DFT results

RuTlOCl4, sheet / LDA / N(E) within ~0.4 eV of EF: 0.475 states/eV per atom
Ni-Cu compound Ni7Cu2 in No. 189, neutral nickel vacancy (V_Ni) (13-fold site), calculated in a cell of 27 atoms / PBEsol / N(E) within ~0.4 eV of EF: 1.484 states/eV per atom / spin polarization near EF: -56.76 % / net spin magnetic moment per cell: 10.78 μ_B / largest single-site spin moment (m_max): 0.695 μ_B
Nb2WMoSe8 in P-6m2 / GFN1-xTB (tight binding) / N(E) within ~0.4 eV of EF: 0.568 states/eV per atom
ZrPt2S2Se4 in No. 156 / HSE06+D3(BJ) / N(E) within ~0.4 eV of EF: 0.087 states/eV per atom
Fe-Pd compound Fe15Pd in No. 221 / r2SCAN+rVV10 / N(E) within ~0.4 eV of EF: 0.647 states/eV per atom / spin polarization near EF: -58.62 % / largest single-site spin moment (m_max): 2.858 μ_B
La-Sc-Ga compound LaSc2Ga2 in No. 139, substitutional zirconium on the scandium site (Zr_Sc), 1/10 substitution / HSE06 / N(E) within ~0.4 eV of EF: 0.659 states/eV per atom
Au-Cu-In compound Au4Cu3In in No. 12, neutral copper vacancy (V_Cu) (next to 8 Au and 4 Cu), calculated in a cell of 32 atoms / r²SCAN / N(E) within ~0.4 eV of EF: 0.306 states/eV per atom
V-Mo-Sn compound V3Mo2Sn in No. 65 / r²SCAN / N(E) within ~0.4 eV of EF: 0.832 states/eV per atom / alloy formation enthalpy from the Cmmm parent compounds Mo5Sn and V5Sn: -109.4 meV/atom
AuCuSn2 in P-1, Sb substituting for Sn (site 3 of 3), 1 in 12 / HSE06 / N(E) within ~0.4 eV of EF: 0.325 states/eV per atom
SrLaRu2Si2 in P4mm / BEEF-vdW / N(E) within ~0.4 eV of EF: 0.649 states/eV per atom
Sc4Rh7Ge6 in Im-3m / r²SCAN / N(E) within ~0.4 eV of EF: 0.411 states/eV per atom
In2Al2N3Sb in No. 6, substitutional carbon on the nitrogen site (C_N) (site 3 of 6), 1/12 substitution / HSE12 / N(E) within ~0.4 eV of EF: 0.064 states/eV per atom
iridium cobalt silicide (Ir3CoSi2) in No. 26 / HSE06 / N(E) within ~0.4 eV of EF: 0.334 states/eV per atom / spin polarization near EF: 23.09 % / largest single-site spin moment (m_max): 1.547 μ_B
titanium selenide (TiSe) in No. 187, substitutional tellurium on the selenium site (Te_Se), 1/18 substitution / r2SCAN+D3(BJ)-ATM / N(E) within ~0.4 eV of EF: 0.322 states/eV per atom
cobalt palladium nickel telluride (CoPdNi2Te6) in No. 146 / GAM / N(E) within ~0.4 eV of EF: 0.691 states/eV per atom
MgIrCoAl in F-43m, Zn substituting for Co, 1 in 8 / r2SCAN+rVV10 / N(E) within ~0.4 eV of EF: 0.299 states/eV per atom / spin polarization near EF: -10.38 % / net spin magnetic moment per cell: 1.456 μ_B / largest single-site spin moment (m_max): 1.439 μ_B
cobalt distannide (CoSn$_2$) in I4/mcm, Co-site Na, 1 in 8 / LDA / N(E) within ~0.4 eV of EF: 0.591 states/eV per atom
Mg-Mo-Pd compound MgMoPd6 in No. 123, neutral palladium vacancy (V_Pd) (next to 2 Mg, 2 Mo and 8 Pd), calculated in a cell of 32 atoms / r²SCAN / N(E) within ~0.4 eV of EF: 0.565 states/eV per atom
MoAl4 in Cm, Bi substituting for Al (site 4 of 7), 1 in 24 / AM05 / N(E) within ~0.4 eV of EF: 0.220 states/eV per atom
calcium indium gallium nitride (Ca2InGaN2) in No. 99, substitutional tin on the gallium site (Sn_Ga), 1/4 substitution / r²SCAN (remark: doubtful) / N(E) within ~0.4 eV of EF: 0.101 states/eV per atom
VW3N4 in Pmm2, neutral N vacancy (next to 2 V and 4 W), 32-atom cell / EV93 / N(E) within ~0.4 eV of EF: 0.437 states/eV per atom
AlNbCN in No. 156, neutral aluminum-on-carbon antisite (Al_C), calculated in a cell of 36 atoms / r²SCAN / N(E) within ~0.4 eV of EF: 0.371 states/eV per atom
Nb6FeSn2 in P31m, Cd substituting for Sn, 1 in 6 / r2SCAN+SOC / N(E) within ~0.4 eV of EF: 0.764 states/eV per atom
nickel zinc silicide (Ni3ZnSi2) in No. 191, substitutional palladium on the nickel site (Pd_Ni), 1/18 substitution / HSE06 / N(E) within ~0.4 eV of EF: 0.317 states/eV per atom
pyrite-type RuO2 / r2SCAN+rVV10 / N(E) within ~0.4 eV of EF: 0.500 states/eV per atom
La3Zn2Sn2 in Immm, neutral Sn vacancy, 35-atom cell / r²SCAN / N(E) within ~0.4 eV of EF: 0.846 states/eV per atom
iron silver fluoride (FeAg3F7) in No. 65, substitutional bromine on the fluorine site (Br_F) (2-fold site), Br doping level: 14.3% / PBEsol (remark: not the ground state) / N(E) within ~0.4 eV of EF: 0.544 states/eV per atom / spin polarization near EF: -48.13 % / net spin magnetic moment per cell: 3.227 μ_B / largest single-site spin moment (m_max): 2.224 μ_B
Ba-Ir compound BaIr in No. 194, substitutional platinum on the iridium site (Pt_Ir) (site 1 of 2), 1/16 substitution / optB88-vdW / N(E) within ~0.4 eV of EF: 1.036 states/eV per atom
La-Pt-Al-Sn compound La7Pt28Al19Sn2 in No. 1, dopants on nearby sites / r2SCAN-L / N(E) within ~0.4 eV of EF: 0.306 states/eV per atom
zirconium silver selenide (Zr2AgSe4) in No. 141, substitutional tungsten on the zirconium site (W_Zr), 1/8 substitution / r²SCAN (remark: doubtful: the average over energy may be far from the value at the Fermi level itself, and can even change the other way) / N(E) within ~0.4 eV of EF: 0.217 states/eV per atom
Sc-Ir-Ni-Cu compound Sc4IrNi2Cu in No. 166, substitutional iron on the nickel site (Fe_Ni), Fe doping level: 25% / r²SCAN / N(E) within ~0.4 eV of EF: 0.571 states/eV per atom
6R-TaS2 in No. 160 / r2SCAN+rVV10 / N(E) within ~0.4 eV of EF: 0.510 states/eV per atom